{"formula": "Na4SiCN4", "sg": "C2/m", "xc": "DFT-HSE06", "theoretical energy band gap [eV]": 2.2}
{"formula": "wurtzite aluminum antimonide", "case": "-0.75% biaxial strain in the (0001) plane", "xc": "AK13", "theoretical energy band gap [eV]": 2.0, "experimental value": "unstrained AlSb (F-43m): band gap 1.65 eV (indirect)"}
{"formula": "TiAuZn", "sg": "P4mm", "xc": "DFT-HSE06", "theoretical energy band gap [eV]": 0.0}
{"formula": "La2NiP2", "sg": "I4/mmm", "case": "+3% biaxial strain in the (100) plane", "xc": "DFT-HSE06", "theoretical energy band gap [eV]": 0.0}
{"formula": "Ra4AsP3H4", "sg": "R3m", "xc": "DSH", "theoretical energy band gap [eV]": 2.1}
{"formula": "ordered HgS0.6Te0.4", "sg": "I-4m2", "case": "on the lattice of Cd5S3Te2", "xc": "r2SCANh", "theoretical energy band gap [eV]": 0.0}
{"formula": "ordered In0.75Al0.25As0.5Sb0.5", "sg": "Pmm2", "xc": "SCAN0", "theoretical energy band gap [eV]": 1.3}
{"formula": "LaCu2BiO2Se2", "sg": "P4mm", "case": "+1.5% biaxial strain in the (100) plane, other dimensions held", "xc": "DFT-HSE06", "theoretical energy band gap [eV]": 0.8}